[r2SCAN] CuAu2GeSe4 [I-4, no. 82]: bare plasma frequency ωpl = 2.63 eV, square root of the mean-square Fermi velocity = 3.09 ×10⁵ m/s, figure of merit ρ0λ = 24.7 ×10⁻¹⁶ Ω m², lowest Drude plasma frequency = 2.47 eV, highest plasma frequency ωp in any direction = 2.71 eV, product of bulk resistivity and mean free path (ρ0λ) along the optimal axis = 22.4 ×10⁻¹⁶ Ω m²
[r2SCAN] Sr6RhCu [P-31c]: 4d orbital population per Rh atom (occupied states) = 9.2, centre of gravity of the occupied Rh 4d states with respect to the Fermi energy = -1.77 eV, 3d orbital population per Cu atom (occupied states) = 9.9, centre of gravity of the occupied Cu 3d states with respect to the Fermi energy = -2.95 eV
[HSE06] C12H26S2 [P-1, no. 2]: calculated smallest direct gap = 5.85 eV, calculated E_gap with SO coupling = 5.66 eV
[r2SCAN] Li2SiSe3 [Cmc2_1, no. 36]: Si–Se nearest-neighbor distance = 2.22 Å, Li–Se nearest-neighbor distance = 2.53 Å
[r²SCAN+rVV10 shifted to the HSE06 gap] K2Ga2Se3 [C2/m]: calculated excess of the optical onset over the energy gap = 0.10 eV, energy at which direct absorption first reaches 10 per micrometre = 3.19 eV, linear absorption coefficient (direct transitions, 589 nm) = 0.00 per μm, theoretical maximum power conversion efficiency of a 0.5 μm thick solar cell from direct absorption = 16.6 %
[HSE06] Fr2AgGaF6 [Fm-3m, no. 225]: calculated bandgap energy = 4.79 eV
[r2SCAN] ordered Hf1.5Zr1.5In [Pmmm, no. 47]: Hf 5d contribution to N(EF) in states per eV per Hf atom = 0.80, Zr 4d contribution to N(EF) in states per eV per Zr atom = 0.85, In 5s contribution to N(EF) in states per eV per In atom = 0.016, In 5p contribution to N(EF) in states per eV per In atom = 0.21
[r2SCAN] strontium feldspar (SrAl2Si2O8): stiffness coefficient c44 = 23.4 GPa, stiffness coefficient c55 = 47.0 GPa, stiffness coefficient c66 = 13.8 GPa, stiffness coefficient c15 = 15.5 GPa, stiffness coefficient c25 = -15.8 GPa, stiffness coefficient c35 = -0.6 GPa
[r2SCAN] MoPt9Zn2 [P4/mmm]: volume per atom = 14.9 Å³ per atom
[r2SCAN] Ta6Mo3Fe [P2_1/m, no. 11]: avg. Bader vol. (Ta) = 16.1 Å^3, avg. Bader vol. (Mo) = 17.8 Å^3, avg. Bader vol. (Fe) = 15.0 Å^3
[r²SCAN+rVV10] C6H14N2O10 [P-1, no. 2]: distance to the convex hull = 348 meV/atom, cohesive energy Ec = 4.24 eV atom⁻¹, ρ = 1.77 g/cm3
[r²SCAN+U+rVV10] AgMnF4·4H2O [P2_1/m, no. 11]: distance to the convex hull = 7 meV/atom, ρ = 3.06 g/cm3